Computed values

We ran r2SCAN on AlSiZr2 (Amm2, #38) and found that its mean Zr Bader volume is 16.5 Å³, its mean Al Bader volume is 16.5 Å³ and its mean Si Bader volume is 25.7 Å³.

We ran r2SCAN+rVV10 on CeP2Sr (R-3m, #166) and found that its mean Sr Bader volume is 19.4 Å³, its mean Ce Bader volume is 20.0 Å³ and its mean P Bader volume is 33.2 Å³.